DFT results

| compound | symmetry | method | specific surface energy [J/m²] |
|---|---|---|---|
| (1 1 0)-oriented lanthanum dysprosium oxide surface | Pnma, orthorhombic | r²SCAN | 1.32 |
| (1 0 2)-oriented BeZnSe2 surface | I-42d, tetragonal | r2SCAN+rVV10 | 0.62 |